With HSE06, we obtain for Li<sub>3</sub>Ti<sub>4</sub>Cl<sub>11</sub> (P3) a calculated smallest valence-to-conduction band separation at the same k-point of 1.45 eV.
With r²SCAN, we obtain for MgTaAs<sub>2</sub> (P6<sub>3</sub>/mmc) a ρ of 7.79 g/cm^3, a ΔE vs. competing phases of 107 meV per atom, an atomisation energy per atom of 4.40 eV per atom and a density of states at the Fermi level of 0.61 per eV per atom.
With r2SCAN+rVV10, we obtain for Na<sub>3</sub>ScGe<sub>2</sub>Se<sub>6</sub> (P312) a K<sub>0</sub> of 34 GPa.
With TASK, we obtain for NdYB<sub>2</sub>N<sub>4</sub> (R32) (remark: 4f levels left out) a calculated band-gap energy of 3.3 eV.
With r2SCAN+rVV10, we obtain for the (4-3-11) surface plane of RbBa<sub>6</sub>SrBi<sub>3</sub>Te<sub>3</sub> (R3) a specific surface energy of 0.6 J/m^2.
Calculations on Rb<sub>3</sub>Rh<sub>9</sub>In<sub>3</sub>Sn<sub>8</sub> (P-6m2) with r2SCAN+rVV10 yield a ρ of 7.14 g/cm^3, a ΔE vs. competing phases of 68 meV per atom, an atomisation energy per atom of 4.34 eV per atom and a density of states at the Fermi level of 0.83 per eV per atom.
With r²SCAN, we obtain for TaRu<sub>3</sub> (Pm-3m) an elongation of the Wulff shape of 1, a flatness of the equilibrium crystal shape of 1, a percentage of total facet area from the dominant form in the equilibrium morphology of 53 %, a weighted surface energy γ̄ (Wulff shape) of 2.69 J/m^2, a formation energy of a 5 nm nanoparticle of 0.106 eV per atom and a Wulff crystal sphericity of 0.95.
Calculations on the (010) surface of Sr2HfTaO6 (P21/c) with r²SCAN yield a specific surface energy of 1.3 J/m^2.